Calculated properties

Task: estimate the DFT (LDA) result for tin platinum sulfide (Sn2PtS6) (P-3m1) (remark: doubtful: it includes the strain energy of another functional's geometry).
Answer: E_form -0.50 eV atom⁻¹

Task: estimate the rev-vdW-DF2 result for HfNI (P4/nmm).
Answer: E_form -1.61 eV atom⁻¹

Task: estimate the DFT-r2SCAN result for intermetallic Ti3MoMn4 (Fmmm) (remark: doubtful: it includes the strain energy of another functional's geometry).
Answer: E_form -0.08 eV atom⁻¹

Task: estimate the PET-OMat-S (machine-learned potential) result for Zn4Pd6SnPb (C2/m).
Answer: E_form -0.42 eV atom⁻¹

Task: estimate the rVV10 result for C6Cl2As2S4 (P2_1/c).
Answer: E_form 0.07 eV atom⁻¹

When CdS (P63mc) is measured, the formation enthalpy is -162 kJ/mol (α (hexagonal), 298 K).
Q: What does DFT (LDA) give for wurtzite CdS (P6_3mc)?
A: The E_form is -0.75 eV atom⁻¹.

Q: What does GAM give for intermetallic Ru3Pt2Ag (Cm) (remark: doubtful: it includes the strain energy of another functional's geometry)?
A: The E_form is 0.25 eV atom⁻¹.

Q: What does GAM give for MgLa2SiS6 (R-3)?
A: The E_form is -1.13 eV atom⁻¹.